First-principles data

[HSE06 (relaxed in HSE06)] V_O defect in amorphous In-Ga-Sn oxide, In/Ga/Sn = 4/1/1, 22 potential electron traps sampled, Fermi level at the conduction band bottom (remark: a learned potential made the glass; not checked against measurements): share of sites whose stable charge is +2 = 86 %, share of sites whose stable charge is 0 = 14 %